Calculated properties

- Mo(110) (one adatom), reaction Mo(acac)2* + Hacac(g) → Mo(acac)3* + 0.5 H2(g) at the added Mo atom (originally bonded to 4 Mo), 1.75 nm² cell: rev-vdW-DF2//r2SCAN+rVV10 (remark: not checked against measurements; a state may be metastable) reaction energy of the ligand's uptake -1.89 eV
- BN [F-43m], As on B's site, charge +2: r2SCAN meta-GGA isotropic on-site force constant of As 54.1 eV/Å²